With rev-vdW-DF2, we obtain for CCHCHC(ads) on CO-precovered Rh(111) with a CO areal density of 4.0 × 10^14 cm⁻² (1.01 nm² cell) a nearest-neighbour C_ads–Rh_surf distance of 1.96 Å, a d_max(C-C) within the adsorbate of 1.46 Å and an intra-adsorbate C–H bond length of 1.09 Å.